AlInO3 [R3c] was studied in PBEsol, where its hole mass (harmonic mean over directions) equals 2.707 m_e. Within SevenNet-0 (machine-learned potential), the HfTaC2 (11-20) surface [R-3m] (4.8 Å thick layer) is found to have a surface energy of 3.15 J/m2. In_Ga⁰ in ordered In0.25Ga0.25Al0.5N [Pm] (periodic cell with 32 atoms) was studied in HSE06@PBE, where its calculated widest gap near the Fermi level equals 3.032 eV and its calculated gap between filled and empty levels equals 3.032 eV. Within r2SCAN+D3(BJ), a 2D form of 3R-MoSSe [R3m] (3L) (remark: doubtful) is found to have an ionization energy of 3.88 eV.